Calculated properties

crystal; space group; system; method; remark; magnetic moment [μB per atom]; expt.
Hf3CoAu5; R-3; -; PBE; -; 0.16; -
NiSO₃; Pnma; -; r2SCAN; -; 0.00; -
LiVF₄; I4₁md; -; revPBE; -; 0.33; -
Ta2NbMoCo8; P3m1; -; PBE; doubtful; 0.40; -
Ru4SiGe; P-6m2; -; PBE; -; 0.28; -
Fe3C; Pnma; -0.8% biaxial strain in the (001) plane; revPBE; -; 1.37; unstrained Fe3C (cementite, Pnma): saturation moment per atom = 1.2 μB (291 K, average per Fe atom at 18 C)
In₃CrMn₂O₉; Cmcm; -; PBE+U; -; 0.73; -
Ni₃Fe; R3̄m; -; LAK; -; 1.25; Ni3Fe (Cu3Au type, Pm-3m): saturation moment per atom = 1.2 μB (ordered, approximate)